Simulation summary

GeSiO$_{4}$ (space group P2$_{1}$), under biaxial strain of -0.5% in the (001) plane; PBEsol (remark: without LO-TO splitting); highest zone-center phonon: 1134 cm-1
Ti$_{10}$Ge$_{5}$Si (space group Amm2); PET-OMAD-S (machine-learned potential); volume: 16 Å³/atom